Simulation summary

Formula & Symmetry & System & Method & Remark & Result \\
\hline
a-HfO$_{2}$ between two TaN(001) contacts (4.8 extra O/nm²) & - & Ta atom (bonded to 1 O at 2.08 Å, 5 N at 2.23 to 2.39 Å and 1 Ta at 2.75 Å; 2.9 Å from the defect's centre; in the electrode's outer plane) at H on O's site (1.9 Å into the amorphous HfO2 from the electrode's outer plane) in a stack & PBEsol ΔSCF on r2SCAN geometries & atoms' shifts narrowly missed their lab check; one small model of the interface; the stack has a lower, rebuilt form; includes a wider rearrangement of the stack; atoms move off their sites & core-level Ta 4f binding-energy shift (relative to the same atom without the defect) -0.21 eV; initial-state part of the Ta 4f shift (relative to the same atom without the defect) -0.27 eV; final-state (screening) part of the Ta 4f shift (relative to the same atom without the defect) 0.06 eV \\
HfZrO$_{4}$ & Pc & defect pair of a N-on-O substitution and a Ta-on-Hf substitution, polar orthorhombic phase, Hf and Zr in alternate (001) planes, charge 0, on the O site with 2 Hf at 2.13 to 2.25 Å and 2 Zr at 2.13 to 2.26 Å, atom: Ta with 1 N at 1.97 Å and 6 O at 1.98 to 2.22 Å, part of the defect & r2SCAN ΔSCF & such values missed their lab check, which had only other elements; the frozen core may make Ta's shifts 10 to 20% too large & core-level Ta 4f binding-energy shift (relative to Ta on Hf's site at charge +1) -0.81 eV; initial-state part of the Ta 4f shift (relative to Ta on Hf's site at charge +1) -0.69 eV; final-state (screening) part of the Ta 4f shift (relative to Ta on Hf's site at charge +1) -0.12 eV \\